Simulation summary

Q: What does LDA+U give for tetragonal PdCuAsO in P4/nmm?
A: The electronic density of states near the Fermi level (within about 0.2 eV) is 0.533 states/eV per atom.

Q: What does DFT-HSE06 give for Lu3Al7 in Cmmm?
A: The electronic density of states near the Fermi level (within about 0.2 eV) is 0.455 states/eV per atom.

Q: What does DFT-HSE06 give for tetragonal ordered Hf0.5Ti0.5Zr2Si2 in P4/m (-2% equibiaxial strain in (001))?
A: The electronic density of states near the Fermi level (within about 0.2 eV) is 0.644 states/eV per atom, the strain energy is 14.12 meV per atom and the avg. in-plane stress (+ = tension) is -6.193 GPa.

Task: estimate the DFT-PBEsol result for tetragonal Pd-Cu-In compound Pd2CuIn in P4/mmm (-1% equibiaxial strain in (110)).
Answer: electronic density of states near the Fermi level (within about 0.2 eV) 0.203 states/eV per atom, mean Fermi velocity ⟨vF⟩ 6.446 10⁵ m/s, strain energy 2.487 meV per atom and avg. in-plane stress (+ = tension) -2.644 GPa

Q: What does PBEsol+D3 give for famatinite (Cu3SbS4) (+0.5% [001] uniaxial strain)?
A: The electronic density of states near the Fermi level (within about 0.2 eV) is 0.208 states/eV per atom.

Q: What does r²SCAN-L give for rhombohedral titanium niobium molybdenum oxide (TiNbMo2O6) in R3 (using the TiVMo2O6 cell parameters)?
A: The electronic density of states near the Fermi level (within about 0.2 eV) is 0.291 states/eV per atom, the spin polarization near the Fermi level is -59.27 % and the highest spin magnetic moment among all atomic sites is 1.660 Bohr magnetons.

Task: estimate the WC result for cubic nickel gold carbide (Ni3AuC) in Pm-3m.
Answer: electronic density of states near the Fermi level (within about 0.2 eV) 1.044 states/eV per atom and highest spin magnetic moment among all atomic sites 0.000 Bohr magnetons

Task: estimate the DFT-r2SCAN result for cubic ordered BaW0.5Mo0.5O3 in Fm-3m (at 10 GPa).
Answer: electronic density of states near the Fermi level (within about 0.2 eV) 0.385 states/eV per atom

Q: What does DFT-PBEsol give for monoclinic lead tin zinc telluride (PbSnZn2Te4) in C2/m (using the CdSnZn2Te4 cell parameters)?
A: The electronic density of states near the Fermi level (within about 0.2 eV) is 0.296 states/eV per atom.

Task: estimate the r²SCAN+rVV10+SOC result for tetragonal Mo-Ru-Ti compound Mo3Ru4Ti in I4/mmm.
Answer: electronic density of states near the Fermi level (within about 0.2 eV) 0.769 states/eV per atom

Task: estimate the DFT-HSE06 result for Pt7Cu in Fm-3m (at 5 GPa).
Answer: electronic density of states near the Fermi level (within about 0.2 eV) 0.684 states/eV per atom

Q: What does optB88-vdW give for orthorhombic titanium germanide (TiGe3) in Cmcm (using the ScGe3 cell parameters)?
A: The electronic density of states near the Fermi level (within about 0.2 eV) is 0.470 states/eV per atom.

Q: What does DFT-PBEsol give for WC-type MoP ([11-20], [0001] shear strain component = +1.2%)?
A: The electronic density of states near the Fermi level (within about 0.2 eV) is 0.387 states/eV per atom, the mean Fermi velocity ⟨vF⟩ is 6.266 10⁵ m/s, the strain energy is 1.180 meV per atom and the τ_shear is 2.225 GPa.

Task: estimate the DFT-PBEsol result for FeCu3Ni3 in I4mm.
Answer: electronic density of states near the Fermi level (within about 0.2 eV) 1.087 states/eV per atom, spin polarization near the Fermi level -39.65 % and highest spin magnetic moment among all atomic sites 2.477 Bohr magnetons

Task: estimate the r²SCAN-L result for orthorhombic La-Bi compound LaBi2 in Cmmm.
Answer: electronic density of states near the Fermi level (within about 0.2 eV) 0.507 states/eV per atom

Q: What does AM05 give for TiAl3-type Pd3In (-3% [100] uniaxial strain)?
A: The electronic density of states near the Fermi level (within about 0.2 eV) is 0.467 states/eV per atom and the mean Fermi velocity ⟨vF⟩ is 5.788 10⁵ m/s.